Simulation summary

Crystal  Symmetry  Theory  Cell volume per atom [Å3/atom]
Sc5RuPd4  P4/mmm  HISS  17.6
PdAu  R-3m  SevenNet-l3i5 (machine-learned potential)  16.8
Ti3PtS8  P-3m1, #164  vdW-DF2  21.4
B2PAs  I-42d, #122  PET-MAD-S 1.6 (machine-learned potential)  12.6
Xe  Im-3m  r2SCAN+D3(BJ)  62.9
delafossite LuAgO2  R-3m, #166  HSE06  15.9
V12Cu3Ni  I4/mmm  PBEsol  12.5
Sr4ZnCdO6  C2/m  r2SCAN  15.7